| compound | space group | system | theory | remark | result |
|---|---|---|---|---|---|
| zinc-blende indium(III) phosphide | #216 | In-site Li, charge state -2, free-carrier scattering neglected | r2SCAN + T-matrix and Boltzmann transport | this method missed its lab check on dopants that give free carriers; the defect's scattering is probably a little low; the change in the bonds probably reaches beyond the atoms calculated | critical defect density n$_{c}$ for a 10% loss of lattice thermal conductivity (LTC) at 300 K 3.1e+18 per cm³; critical defect density n$_{c}$ for a 50% loss of lattice thermal conductivity (LTC) at 300 K 4.2e+19 per cm³ |
| pair of neutral O and Os atoms in vacuum | - | state: lowest found, energy reference: free atoms | scalar-relativistic MP2 | not checked against measurements; lacks spin-orbit coupling, which matters here | potential energy of interaction with the atoms 0.8 Å apart 144.0 eV; potential energy of interaction with the atoms 0.9 Å apart 78.80 eV; potential energy of interaction with the atoms 1 Å apart 41.79 eV; potential energy of interaction with the atoms 1.1 Å apart 20.08 eV; potential energy of interaction with the atoms 1.2 Å apart 7.251 eV; potential energy of interaction with the atoms 1.3 Å apart -0.105 eV |
| w-aluminium nitride | - | Al-site Pd | DD-RSH-CAM | - | q$_{max}$ (stable charge states) 2 e; lowest value of q among the stable charge states -3 e |
| beta-gallia | #12 | O-site C complexed with H at an interstitial site, charge 0, spin 1/2, on the O site with 3 Ga at a mean 1.91 Å, about Cs symmetry, nucleus: O with 4 Ga at 1.87 to 2.09 Å, 2.87 Å from the atom with the most spin, mean of 2 alike | PBEsol on HSE06 geometries | this charge is never the stable one | isotropic ¹⁷O HFCC -6.46 MHz; axial component of the ¹⁷O hyperfine tensor, (A∥ − A$_{iso}$)/2 -5.56 MHz; C$_{Q}$(¹⁷O) -2.50 MHz; N↑ − N↓ in the atom's Voronoi cell 0.033 electrons |
| bixbyite indium sesquioxide | - | O interstitial, charge +2, C1 symmetry, local vibrational mode: the highest of 2 | r²SCAN | its lab check passed, but had no case like this | change in harmonic vibrational frequency upon ¹⁸O labeling of the ¹⁶O atom of the defect -29.9 1/cm; Δω$_{harm}$ (¹⁶O → ¹⁸O, one O at 1.44 Å from the defect O) -13.4 1/cm |
| pair of neutral O and Co atoms in vacuum | - | state: lowest found, energy reference: free atoms | scalar-relativistic Hartree-Fock | not checked against measurements | potential energy of interaction with the atoms 0.4 Å apart 869.7 eV; potential energy of interaction with the atoms 0.45 Å apart 604.7 eV; potential energy of interaction with the atoms 0.5 Å apart 422.5 eV; potential energy of interaction with the atoms 0.6 Å apart 216.0 eV; potential energy of interaction with the atoms 0.7 Å apart 118.5 eV; potential energy of interaction with the atoms 0.8 Å apart 69.50 eV |
| Pt(001)/w-AlN(0001)/Pt(001) capacitor in short circuit | - | 8 cation planes thick, fcc Pt strained to fit the film, abrupt single-domain model, at the interface that the polarization points toward | r2SCAN+rVV10 | not checked against measurements | film–electrode spacing, measured from the outermost cations to the first electrode plane 2.37 Å; Δz$_{buckling}$ (first electrode layer) 0.15 Å; areal charge density σ of the nearer electrode half from Bader analysis -6.64 e/nm²; mean QTAIM charge of the outermost N atoms in the film -2.36 e; maximum height of the film's N atoms above its outermost cation plane -0.61 Å |
| InGaZnO$_{4}$ in a low-density amorphous state at 5.53 g/cm³ | - | H atom (neighbours Zn at 1.76 Å (which has 3 O), In at 1.91 Å (4 O); nearest O at 2.64 and 2.75 Å) at an O vacancy holding two H (charge +2; as one H on metal and a hydroxyl; the missing O was bonded to 1 In, 1 Ga and 1 Zn; nearest metals Zn at 1.9 Å, In at 2.1 Å, Ga at 2.7 Å, Zn at 3.4 Å and Zn at 3.4 Å) | LAK on r2SCAN geometries | such values missed their lab check, which had only other elements; a learned potential made the glass | C_Q(²H) 0.053 MHz; asymmetry parameter of the nuclear quadrupole interaction 0.30 |
| single Ca impurity atom in H-free SiOC glass with 9% C | - | charge +2, Fermi level at the gap centre, ⟨lowest-energy site⟩ averaged over the simulation cells | r2SCAN+rVV10 on r2SCAN geometries | not checked against measurements; the glass is a bond-switching model | incorporation energy with respect to bulk Ca -2.19 eV; dissolution energy with respect to a free Ca atom -4.43 eV |
| pair of neutral Se and Pd atoms in vacuum | - | lowest electronic state found, classical scattering, repulsive part of the potential, vs. center-of-mass energy | scalar-relativistic PBE0 | not checked against measurements | σ$_{m}$ at 100 eV 4.44 Å²; σ$_{m}$ at 300 eV 2.92 Å²; σ$_{m}$ at 1000 eV 1.61 Å²; σ$_{m}$ at 3000 eV 0.846 Å² |
| gas-phase dissociative electron attachment e⁻ + PdCp(allyl) → Pd(allyl)⁻ (rearranged) + Cp | - | - | PBE0-D3(BJ)//ωB97X-D3(BJ) | not checked against measurements | thermochemical threshold at 0 K 2.20 eV |
| reaction [Fe(H$_{2}$O)$_{6}$]²⁺ + CH$_{2}$N$_{5}$⁻ ⇌ [Fe(CH$_{2}$N$_{5}$)(H$_{2}$O)$_{5}$]⁺ + H$_{2}$O in aqueous solution | - | ligand, in any protonation state: 5-aminotetrazolate | ωB97M-V/SMD//B3LYP-D4 with 12 explicit outer waters | this method missed its lab check; the method's mean absolute error on like measurements is 1.8 log units | log10 of the complex formation constant at 25 °C 3.7; Δ$_{r}$G° at 25 °C -21.0 kJ mol⁻¹ |
| densified amorphous SiO2 | - | one He atom | transition-state theory on PBE0-D3(BJ) on r2SCAN+rVV10 geometries | not checked against measurements; the glass is a bond-switching model; uncertain by an order of magnitude or more; a real film may be far more permeable | median log10 gas permeability over 5 cells (mol·m⁻¹·s⁻¹·Pa⁻¹, dilute limit, 25 °C) -22.1; median log10 gas permeability over 5 cells (mol·m⁻¹·s⁻¹·Pa⁻¹, dilute limit, 200 °C) -18.8; median log10 gas permeability over 5 cells (mol·m⁻¹·s⁻¹·Pa⁻¹, dilute limit, 400 °C) -17.1; median log10 gas permeability over 5 cells (mol·m⁻¹·s⁻¹·Pa⁻¹, dilute limit, 900 °C) -15.4 |
| BOC(CH3)(CHC(CH3)(O)) adsorbed on Ru(10-11) | - | - | RPBE//rev-vdW-DF2 | the same calculation in rev-vdW-DF2 missed its lab check | formation energy (gas-phase reference states: BH$_{3}$, H$_{2}$O, CH$_{4}$, H$_{2}$) 3.85 eV |
| SiCl$_{3}$F* → SiCl$_{2}$F* + Cl* on the Si-terminated C54-TiSi$_{2}$(111) surface | - | - | harmonic transition-state theory on optB88-vdW//rev-vdW-DF2 | the same calculation in rev-vdW-DF2 missed its lab check on barriers | 200 °C forward rate constant, log10(k/s⁻¹) 4.4; 300 °C forward rate constant, log10(k/s⁻¹) 5.8; 400 °C forward rate constant, log10(k/s⁻¹) 6.8; log10(k$_{rev}$/s⁻¹) at 300 °C, per site at unit coverages 1.0; log10 of the probability of reaction per surface impingement from the gas at 300 °C -6.5 |
| non-crystalline In-Zn oxide of metal composition In:Zn = 1:5 | - | Zn atom (bonded to 4 O; 2.52 Å from the defect) at interstitial H (charge +1; as a hydroxyl; nearest metals Zn at 2.5 Å, Zn at 2.5 Å, Zn at 2.5 Å, Zn at 2.6 Å and Zn at 2.7 Å) | r²SCAN | such values missed their lab check; a learned potential made the glass | C_Q(⁶⁷Zn) 10.7 MHz; asymmetry parameter of the nuclear quadrupole interaction 0.47 |
| TS(CuCl + SiH$_{2}$Cl$_{2}$ → Cu(SiHCl$_{2}$) + HCl, gas-phase silylation) | - | S = 0 pathway | ωB97X-D3(BJ) | - | H···Cl separation in the nascent bond 1.88 Å; Mayer bond order of the developing hydrogen–chlorine bond 0.24 |
| hydroxylated α-Al$_{2}$O$_{3}$(0001) (15.3 bridging OH/nm²) | - | band of the O-H stretch of OH bonded to two Al (one mode per cell) at the reacting site after the step O-H* + Hf(MeCp)2Me(OMe) → O-Hf(MeCp)2(OMe)* + CH4, simulation cell of 1.4 nm² | r2SCAN+rVV10 | such values missed their lab check in r2SCAN+rVV10; the product may have lower forms | harmonic vibrational wavenumber ν̃ 3798 1/cm; Morse-corrected vibrational frequency 3610 1/cm; vibrational wavenumber in the harmonic approximation with hydrogen exchanged for deuterium 2762 1/cm |
| Ni substituting for Al at the Σ3 (111)[1-10] symmetric tilt grain boundary in CsCl-type RhAl | - | one solute atom per 0.61 nm² | r²SCAN | not checked against measurements; the fracture surfaces are metastable | Rice-Wang change in work of separation per solute atom, solute at its most stable site on either fracture surface (negative if embrittling) 0.25 eV; ΔW$_{sep}$ (solute at its lowest-energy fracture-surface site) 0.07 J m⁻²; E$_{seg}$^FS (substitutional in bulk RhAl → lowest-energy site on either fracture surface, negative = bound) -0.04 eV |
| one H2 molecule on free-standing graphene with a divacancy | - | - | RPBE-D3(0) on r2SCAN+rVV10 geometries | r2SCAN+rVV10 missed its lab check on the few such cases measured; bonds of the sheet break open; one such state, which may not be the lowest | energy relative to the free gas (dissociated and chemisorbed) -2.00 eV |
| the gas-phase dissociative ionization e⁻ + SbCl2(NCO) → SbCl2 + NCO⁺ + 2 e⁻ | - | - | CCSD(T)//ωB97X-D3(BJ) | not checked against measurements | thermochemical threshold at 0 K 15.09 eV |
| flat, uncovered fcc-Cu(221) surface without adsorbates | - | 1×1 surface unit cell | r²SCAN | - | surface interlayer relaxation Δd$_{12}$/d$_{0}$ (negative for contraction) -14.2 % |
| layer-doped Pca21 HfO$_{2}$ (Al cation fraction 12.5%, adjacent cation planes parallel to the ab plane filled in succession, charge compensated by vacancies on 3.12% of the O sublattice) | - | mechanically free Hf$_{28}$Al$_{4}$O$_{62}$ cell, single-domain switching, spacer layers turning polar and polar layers nonpolar | HSE06 on r2SCAN+rVV10 geometries | - | computed energy gap (at the transition state) 5.7 eV |
| δ-phase ZnCl$_{2}$(100) | - | reaction Zn* + 2 Cl* + C2H6(g) → Zn vacancy + ZnCl(C2H5)(g) + HCl(g) at a top Zn atom (originally bonded to 4 Cl), cell area 1.82 nm² | ωB97M-V//r2SCAN+rVV10 | r2SCAN+rVV10 missed its lab check on which materials etch | overall reaction energy, normalised to the number of atoms removed 3.98 eV |